Ir$_{2}$MnHf$_{3}$ (P4/mmm, #123), neutral Ir$_\text{Mn}$ defect, 24-site supercell, all Δμ = 0 relative to the elemental phases by TM (remark: doubtful: it includes the strain energy of another functional's geometry) -> formation energy -0.9 eV
NbCaSi$_{2}$O$_{7}$ (C2, #5), neutral H$_\text{i}$ defect, 33-site supercell, all Δμ = 0 relative to the elemental phases by r2SCAN -> formation energy 0.2 eV